Calculated properties

formula; case; functional; remark; result
2H-phase MoS₂ (P63/mmc) with 1.56% P-for-S substitution (dopant concentration 5.8×10²⁰ cm⁻³); non-SOC calculation, bulk layered phase, ordered array of charge-neutral dopants, undoped lattice constants from r2SCAN+rVV10; r2SCAN on r2SCAN+rVV10 geometries; not checked against measurements; "K electron valley energy relative to the conduction band bottom in the undoped host 0.064 eV; variation with doping of E_c,K − E_CBM 0.000 eV"
2H-phase MoS₂ (P63/mmc) with 4.17% Tc-for-Mo substitution (dopant concentration 7.7×10²⁰ cm⁻³); bulk layered material, dopants in the neutral charge state, periodically repeated, pristine-host r2SCAN+rVV10 cell, C2v (mm2) point symmetry at the dopant site, without SOC; LAK on r2SCAN+rVV10 geometries; "not checked against measurements; another form is close in energy, and other methods may prefer it"; K electron valley energy relative to the conduction band bottom in the undoped host 0.040 eV
2H-phase MoS₂ (P63/mmc) with 4.17% Ti-for-Mo substitution (dopant concentration 7.7×10²⁰ cm⁻³); non-SOC calculation, bulk layered phase, ordered array of charge-neutral dopants, undoped lattice constants from r2SCAN+rVV10; HSE06 on r2SCAN+rVV10 geometries; not checked against measurements; "K electron valley energy relative to the conduction band bottom in the undoped host 0.001 eV; variation with doping of E_c,K − E_CBM 0.008 eV"